Simulation summary

| Compound | Symmetry | System | Method | Remark | Result |
|---|---|---|---|---|---|
| nitrogen (N) | P63/mmc | under 1.5 GPa pressure | rVV10 | doubtful: two programs disagree under rVV10 | volume 17 A^3/atom |
| orthorhombic silicon disulfide | Ibam | -2.25% [010] uniaxial strain | rev-vdW-DF2 | - | calculated minimum direct energy gap 2.798 eV |
| Cu2RhAl3 | Cmmm | - | r²SCAN | - | D_calc 6.605 g/cc; mean nearest-neighbour (NN) spacing 2.565 angstrom; cell parameter a 4.152 angstrom; b-axis lattice constant 12.47 angstrom; unit-cell edge length c 3.020 angstrom; average distance from the Cu site to its 8 nearest neighbors 2.566 angstrom |
| SrZn2GaGe | I4mm | - | GGA-PBEsol | - | formation energy -0.4 eV per atom |